First-principles data

- 4H-carborundum, N_C–Ti_Si, 4H polytype, charge 0, spin 1/2, on the hexagonal site of C and the quasi-cubic site of Si, about Cs symmetry, nucleus: Si with 4 C at 1.85 to 1.91 Å, 3.22 Å from the atom with the most spin, mean of 2 alike: HSE06 hybrid DFT (remark: the isotropic part lacks core polarization) ²⁹Si principal hyperfine coupling constant (smallest in magnitude) -10.4 MHz, ²⁹Si hyperfine parameter A2 (principal values ordered by magnitude) -11.1 MHz, largest-magnitude principal component of A(²⁹Si) -12.7 MHz